Calculated properties

When B on C's site next to Sc on Si's site in 4H-SiC (space group P63mc) (in its lowest form at each charge) is calculated with DFT-HSE06 (remark: not checked against measurements), the relaxation volume in charge state 0 is 11.5 Å³, the slope of the defect formation energy versus biaxial strain in the (001) plane (tensile positive) for charge state 0 is -291 meV/%, the lowest slope of formation energy vs. tensile strain among defect orientations, uniaxial stress along [100], charge 0 is -177 meV/% and the rate of change of the formation energy with uniaxial-stress tensile strain along [100], q = 0, highest value over orientations is -84 meV/%.
We ran DFT-r2SCAN on a Ge-on-Zn substitution (Ge_Zn) in zinc telluride (space group F4̄3m) (ground-state structure at each charge state q) (remark: not checked against measurements) and found that its charge-state +2 relaxation volume, Fermi level pinned to the valence band edge is 15.5 Å³, its relaxation volume for q = +2, E_F at the CBM is 47.9 Å³, its dE_f/dε_∥ ((001) biaxial strain, tension positive, charge state +2, E_F = E_VBM) is -44 meV/% and its dE_f/dε (uniaxial stress ∥ [110], tensile ε > 0, q = +2, E_F = E_VBM) is -22 meV/%.